Simulation summary

Calculations on a Zn atom (bonded to 4 O; 2.49 Å from the defect) at an O vacancy holding two H (charge +2; as one H on metal and a hydroxyl; the missing O was bonded to 2 In and 2 Zn; nearest metals In at 2.1 Å, In at 2.1 Å, Zn at 2.2 Å, Zn at 2.5 Å and Ga at 3.4 Å) in non-crystalline InGaZnO4 formed by cooling at 3 kelvin per picosecond with HSE06 on r2SCAN geometries (remark: such values missed their lab check; a learned potential made the glass) yield a QCC C_Q for Zn-67 of 48.6 MHz. Calculations on the reaction N-H* + Al(OiPr)3 → N-Al(OiPr)2* + iPrOH (first ligand exchange) on (0001) face of β-Si3N4 bearing 6.0 NH2 and 6.0 NH per 100 Å² (A_cell = 1.50 nm²) with r2SCAN+rVV10 (remark: this method missed its lab check on barriers; the path ends above the lowest product, and the step's own rise may be far lower) yield an effective activation barrier E_eff (maximum height of any state above any preceding state, desorption included) of 2.35 eV. Calculations on loss of neutral YCl2 on electron ionization of gaseous YCl2(NiPr2) to leave a rearranged NiPr2⁺ cation and 2 free electrons with ωB97M-V//ωB97X-D3(BJ) (remark: not checked against measurements) yield a reaction threshold energy from thermochemistry at 0 K of 8.56 eV. Calculations on the decomposition of surface-bound CH2CH(CH)O to surface-bound CHCH(CH)O and hydrogen adatom on Ir(100) with RPBE//rev-vdW-DF2 yield a forward activation barrier from the adsorbed reactant of 0.64 eV. Calculations on a Be-for-Zr substitution in rock-salt zirconium mononitride (space group Fm-3m, #225) with PBEsol (remark: not checked against measurements) yield a ΔE^f (hydrostatic, ΔV/V0 = -1.5%) of -106 meV, a ΔE^f (hydrostatic, ΔV/V0 = +1.5%) of 92 meV, a change in defect formation energy at -2% biaxial strain in the (001) plane of -297 meV, a change in defect formation energy at +2% biaxial strain in the (001) plane of 138 meV, a ΔE^f (σ ∥ [100], ε = -1%) of -55 meV and a ΔE^f (σ ∥ [100], ε = +1%) of 35 meV. Calculations on a random distribution of Ru on the Ti sublattice of cubic titanium mononitride (space group Fm-3m, #225) (c = 2.9/100 per lattice site, or 6% relative to Ti sites only) with PBEsol yield a r.m.s. atomic displacement √⟨u²⟩ relative to the lattice sites of 0.04 Å and a maximum principal strain of any cell against the equal-volume ideal crystal, uncertainty up to 2 percentage points of 0.2 %. With r2SCAN+rVV10, we obtain for a BaTiO3/BaSnO3 superlattice (perovskite structure, (110) orientation) (sublayers of 1 and 1 cation planes, respectively, stress-free P4mm structure) (remark: not checked against measurements) a normalized projection of the VBM onto O atoms of 0.99, a normalised weight w_Ti at the conduction band edge of 0.45, a normalised weight w_Sn at the conduction band edge of 0.32 and a normalised weight w_O at the conduction band edge of 0.23. With HISS, we obtain for nitrogen on the oxygen site with added hydrogen near the interface of a-Al2O3 on a-InGa3Zn2O8 (0.2 Å deep in a-InGa3Zn2O8, measured from interface 1) (remark: one site in one model; the passivant doesn't stay bonded at the defect; its depth differs with its charge; not checked against measurements) an Eb(H) at constant q = +1 (vs. free H atom, Eb > 0 means bound) of 3.50 eV. With harmonic transition-state theory on rev-vdW-DF2, we obtain for the reaction CH3OH* → CH2OH* + H* on Ru(10-15) precovered with 8.9 O per nm² (1.35 nm² cell) (remark: this method missed its lab check on clean surfaces' barriers; the layer rearranges into a higher form than its reference, and a lower one may exist; the search may have missed a lower arrangement of the layer) a log10 of the forward rate constant in s⁻¹ at 200 °C of 3.2, a log10 of the forward rate constant in s⁻¹ at 300 °C of 4.7, a log10 of the forward rate constant in s⁻¹ at 400 °C of 5.8 and a log10 of the backward rate constant in site⁻¹ s⁻¹ at 300 °C and unit coverages of 9.3. Calculations on S on Ge's site in zinc-blende GeSi (space group F-43m) (ordered model, neutral, 1e20 defects/cm³) with PBEsol (partly with r2SCAN force constants) + T-matrix and Boltzmann transport (remark: the same calculation in r2SCAN missed its lab check; rough, as its electronic state depends on the k-points; the real, disordered material conducts heat much less well; the force constants are rough) yield a κL (300 K, defect mass perturbation only) of 84.5 W/m-K and a κL (300 K, defect IFC perturbation only) of 25.1 W/m-K. Calculations on an O atom (bonded to 2 In and 1 Ga; 3.06 Å from the defect) at an O vacancy with one H 3.7 Å away (charge -1; as H on metal; the missing O was bonded to 4 In; the metals nearest to the vacant site are Ga at 1.7 Å, In at 1.7 Å, In at 1.8 Å, In at 3.2 Å and Zn at 3.6 Å) in amorphous oxide with a metal composition of In:Ga:Zn = 4:1:1 with HSE06 on r2SCAN geometries (remark: such values missed their lab check; a learned potential made the glass; it may ionize in a larger cell; metals trap two of the electrons, and in HSE06 such forms are almost never as stable as charge +1; the sign means little, as η is near 1) yield a NQCC C_Q for ¹⁷O of -3.68 MHz. Calculations on the removal of one surface atom as Nb(g) on Nb(110) surface carrying 1.1 adsorbed sulfur atoms per nm², with no termination before adsorption (0.92 nm² slab cell) with rev-vdW-DF2//r2SCAN+rVV10 (remark: not checked against measurements; an upper bound) yield a lowest-energy removal cost among the sites examined, any ligands taken off the surface of 8.62 eV. With harmonic transition-state theory on r2SCAN+rVV10//rev-vdW-DF2, we obtain for the reaction WCl6* → WCl5* + Cl* on Si-terminated tetragonal WSi2(112) precovered with 6.4 Cl per nm² (1.24 nm² cell) (remark: the same calculation in rev-vdW-DF2 missed its lab check on clean surfaces' barriers; the surface itself rearranges; it may split as it lands; a ligand has nearly left the adsorbed molecule; the layer has a lower arrangement that the search missed; the barrier may be too high, as the path starts above the reactants' lowest state; the layer rearranges into a higher form than its reference, and a lower one may exist; may include a further rebuilding of the surface; may be too fast, as any rise to the separated fragments isn't counted) a log10 of the forward rate constant in s⁻¹ at 200 °C of 9.6, a log10 of the forward rate constant in s⁻¹ at 300 °C of 10.1 and a log10 of the forward rate constant in s⁻¹ at 400 °C of 10.4. With RPBE at r2SCAN's lattice, we obtain for a F–H defect pair (F_O–H_i) in ferroelectric orthorhombic hafnium dioxide (charge -2, at a 3-fold site of O, C1 symmetry, local vibrational mode: the highest of 3) a harmonic wavenumber for a supercell of 96 lattice sites with single-k-point sampling of 1736 cm^-1. Calculations on the reaction (Cp)* → cyclo[CCHCHCHCH]* + H* on Ni-terminated δ-Ni2Si(100) (axes b < a < c) precovered with 15.3 Si per nm² (slab cell with a surface area of 1.05 nm²) with rev-vdW-DF2 (remark: not checked against measurements; the surface itself rearranges) yield an energy change of the surface reaction, each species adsorbed on its own of 0.03 eV. Calculations on Be on Si's site next to interstitial O in 4H-SiC (space group P63mc) (4H polytype, charge -1, spin 1/2, on the quasi-cubic site of Si, about Cs symmetry, nucleus: Si with 1 O at 1.67 Å and 3 C at 1.83 to 1.87 Å, 2.49 Å from the atom with the most spin) with DD-PBE0 on HSE06 geometries (remark: the isotropic part lacks core polarization) yield an A_iso(²⁹Si) of -49.3 MHz and a silicon-29 dipolar hyperfine coupling constant (A∥ − A_iso)/2 of -2.26 MHz.